Computed values

LiNbO3-type LiTaO3, substitutional niobium impurity at the lithium site, with the pure elements as reservoirs
functional: rev-vdW-DF2 with HSE06 band edges
remark: an unsure finite-size correction; not checked against measurements
midgap formation energy: -2.14 eV
favored charge state for the Fermi level at the gap center: 4 e

polar Pca2_1 Hf0.5Zr0.5O2(001) slab between the (110) faces of two molybdenum electrodes shorted together, 8 cation planes thick, ordered alloy, bcc Mo strained to fit the film, abrupt single-domain model, polarization counted from cubic fluorite, with Pt in place of the metal of the electrode's first plane at its top interface
functional: RPBE on r2SCAN+rVV10 geometries
remark: not checked against measurements; an electrode reconstructed
ferroelectric modulation of the two-interface mean electron barrier (P↑ minus P↓): 0.64 eV
excess energy of the P↑ state over the P↓ state: -0.86 J/m²